Simulation summary

CH3OH(ads) → CH3O(ads) + H(ads) on Ru(0001) at a PhEt precoverage of 1.3 nm⁻², 1.59 nm² cell, PhEt: ethylbenzene | RPBE//rev-vdW-DF2 (remark: not checked against measurements) | reaction energy (each species adsorbed separately) -0.40 eV
CH3CH(CH2)CH3(ads) → CH3C(CH2)CH3(ads) + H(ads) on Al-terminated γ-TiAl(110) | optB88-vdW//rev-vdW-DF2 (remark: not checked against measurements) | reaction energy (each species adsorbed separately) -0.12 eV
reaction TiCpCl3* → Ti(cyclo[CCHCHCHCH])Cl3* + H* on Si-terminated TiSi(210) (axes b < c < a) | RPBE//rev-vdW-DF2 (remark: this method puts whole depositions too far uphill; a bond is so stretched that an adsorbate may be little more than its pieces) | reaction energy (each species adsorbed separately) 0.26 eV
bare Mo(110), reaction MoO2Cl2 → MoO2Cl* + Cl* at a full inhibitor layer of (dimethylamino)trimethylsilane (bound by SiMe3(NMe2) → SiC5H14N* + ½ H2; 2.0 per nm²), 1.54 nm² cell | optB88-vdW//r2SCAN+rVV10 (remark: not checked against measurements; the inhibitors move aside, over an unknown barrier) | reaction energy (from the separated reactants to the adsorbed products) -4.85 eV
clean (110) facet of W, reaction MoO2Cl2 → MoO2Cl2* (between the inhibitors) at a full inhibitor layer of pyridine (bound by pyridine → C5H4N* + ½ H2; 4.7 per nm²), 1.48 nm² supercell | rev-vdW-DF2//r2SCAN+rVV10 (remark: not checked against measurements; the inhibitors move aside, over an unknown barrier) | reaction energy (from the separated reactants to the adsorbed products) -0.95 eV
dissociation of adsorbed CF3C(O)2CHC(O)CF2O into adsorbed CF2C(O)CHC(CF3)(O)O and O on Cu(111) | optB88-vdW//rev-vdW-DF2 (remark: not checked against measurements) | reaction energy (each species adsorbed separately) 1.17 eV
non-crystalline HfO2 with 6.7 surface OH groups per square nanometer, reaction O-H* + HfCp2Cl2 → O-Hf(C5H5)2Cl* + HCl (HfCp2Cl2 = dichlorobis(cyclopentadienyl)hafnium) at a full inhibitor layer of bis(dimethylamino)dimethylsilane (bound by SiMe2(NMe2)2 + H* → SiC4H12N* + C2H7N; 1.7 per nm²), 1.19 nm² supercell | r2SCAN+rVV10 (remark: not checked against measurements; one patch of a glass that a learned potential made) | reaction energy (from the separated reactants to the separated products) 1.20 eV
the reaction BHCl2* → BHCl* + Cl* on Co(0001) | RPBE//rev-vdW-DF2 (remark: not checked against measurements) | reaction energy (each species adsorbed separately) -0.61 eV